Formula  Symmetry  Case  Method  Result
chromite (FeCr2O4)  -  -  rSCAN  maximum spin magnetic moment on a single atom 3.524 μB
MgSnO2  Imma, no. 74  Imm2 site ordering  HSE06+D3(BJ)  calculated band gap E_g 2.63 eV